Simulation summary

PBEsol+DMFT gives ScFeC2 in Amm2 (under biaxial strain of +1.6% in the (001) plane) a largest lasting moment of a d shell in the paramagnet of 0.524 μB, a largest instantaneous moment of a d shell of 1.792 μB and a mass enhancement of the quasiparticles of 1.521.
PBEsol+DMFT gives CaCoSb2 in P4/nmm a largest lasting moment of a d shell in the paramagnet of 0.389 μB, a largest instantaneous moment of a d shell of 1.396 μB and a mass enhancement of the quasiparticles of 1.547.
PBEsol+DMFT gives L10 NiFe in P4/mmm (+4.5% shear strain between [001] and [110]) a largest lasting moment of a d shell in the paramagnet of 2.076 μB and a largest instantaneous moment of a d shell of 2.499 μB.
PBEsol+DMFT predicts that PdSe in Fm-3m has a largest lasting moment of a d shell in the paramagnet of 0.067 μB, a largest instantaneous moment of a d shell of 0.896 μB and a mass enhancement of the quasiparticles of 1.108.
PBEsol+DMFT gives CaCo2O3 in Cmmm a largest lasting moment of a d shell in the paramagnet of 2.828 μB and a largest instantaneous moment of a d shell of 2.872 μB.
PBEsol+DMFT predicts that Cr2Ir in Cmcm has a largest lasting moment of a d shell in the paramagnet of 0.496 μB, a largest instantaneous moment of a d shell of 2.119 μB and a mass enhancement of the quasiparticles of 1.395.
PBEsol+DMFT gives μ-Nb6Fe7 a largest lasting moment of a d shell in the paramagnet of 0.932 μB, a largest instantaneous moment of a d shell of 2.036 μB and a mass enhancement of the quasiparticles of 1.944.
PBEsol+DMFT predicts that Ni2Se3 in Cmcm has a largest lasting moment of a d shell in the paramagnet of 0.055 μB and a largest instantaneous moment of a d shell of 0.984 μB.